Calculated properties

At the r2SCAN level, Ti3Cu2As4 in P-3m1 shows an E_f of -0.7 eV atom⁻¹.